Computed values

Crystal, System, Method, Remark, C_Q(¹⁷O) [MHz], Quadrupole asymmetry parameter η
underdense amorphous InGaZnO4 of density 5.24 g/cm³, "O atom (bonded to 1 In, 1 Ga and 1 Zn at 1.83 to 2.30 Å), quenched sample no. 5, free of defects", r2SCAN, such values missed their lab check; a learned potential made the glass, 4.46, 0.30